When a Cu-for-Cd substitution (next to 1 S and 3 Se) in Cd2HgS2Se (P3m1, no. 156) (1-in-8 replacement) is calculated with SevenNet-l3i5 (machine-learned potential), the ΔE_sub is 1.11 eV.

When an O-for-P substitution (next to 2 Al and 2 Ga) in Ga2AlP2As (Imm2, no. 44) (1-in-10 replacement) is calculated with DFT-PBE, the ΔE_sub is -1.07 eV.

We ran DFT-PBEsol on a Bi-for-Sb substitution in NbGeSb (P4/nmm, no. 129) (1-in-8 replacement) and found that its ΔE_sub is 0.71 eV.

When an As-for-S substitution in a sheet of ordered AlTe0.5Se0.25S0.25 (1-in-4 replacement) is calculated with DFT-PBEsol (remark: doubtful), the ΔE_sub is 1.88 eV.

When a Br-for-Te substitution in 1T-RhTe2 (1-in-18 replacement) is calculated with PET-MAD-S 1.6 (machine-learned potential) (remark: doubtful: it includes the strain energy of another functional's geometry), the ΔE_sub is -0.33 eV.

When an O-for-N substitution in InBNSb (R3m, no. 160) (1-in-7 replacement) is calculated with DFT-PBE (remark: doubtful: it includes the strain energy of another functional's geometry), the ΔE_sub is -1.41 eV.

When Sb substituting for Si (site 1 of 2) in MgZnSi2O6 (R3) (1 in 8) is calculated with PBE+D3 (remark: doubtful: it includes the strain energy of another functional's geometry), the ΔE_sub is 7.13 eV.

We ran PET-OMat-S (machine-learned potential) on an Al-for-In substitution in BiAu2In (P-6m2, no. 187) (1-in-8 replacement) and found that its ΔE_sub is 0.10 eV.

We ran rVV10 on a Ni-for-Mn substitution in TaMnSe2Te2 (P-6m2, no. 187) (1-in-4 replacement) (remark: not the ground state) and found that its ΔE_sub is -0.07 eV.

When a K-for-Sr substitution in NbTiSr2O6 (I4/m, no. 87) (1-in-6 replacement) is calculated with vdW-DF-cx (remark: doubtful: it includes the strain energy of another functional's geometry), the ΔE_sub is 1.80 eV.

When a Ti-for-Sb substitution (site 2 of 2) in hexagonal GeSb4Te7 (1-in-12 replacement) is calculated with rev-vdW-DF2, the ΔE_sub is -0.93 eV.

We ran WC on a Ge-for-P substitution in In4NP2Sb (P-4m2, no. 115) (1-in-8 replacement) (remark: doubtful: it includes the strain energy of another functional's geometry) and found that its ΔE_sub is 0.82 eV.

We ran DFT-PBE on a Ge-for-Ga substitution (site 1 of 2) in ordered Ga0.75Al0.25As (P-4m2, no. 115) (+1% biaxial strain in the (001) plane, 1/12 doping) (remark: doubtful: it includes the strain energy of another functional's geometry) and found that its ΔE_sub is 1.21 eV.

When an In-for-Si substitution (site 3 of 15) in ordered Ge0.0625Si0.9375 (Cm, no. 8) (1-in-45 replacement) is calculated with DFT-PBE (remark: doubtful: it includes the strain energy of another functional's geometry), the ΔE_sub is 0.91 eV.

We ran DFT-PBE on a Nb-for-Ti substitution (site 1 of 3) in Ti3TaSi4 (Pmmm, no. 47) (1-in-12 replacement) and found that its ΔE_sub is 0.48 eV.

We ran DFT-PBE on a Pt-for-Cu substitution (next to 4 Al and 4 Cu) in D03 AlCu3 (Fm-3m, no. 225) (1-in-24 replacement) (remark: doubtful: it includes the strain energy of another functional's geometry) and found that its ΔE_sub is -1.23 eV.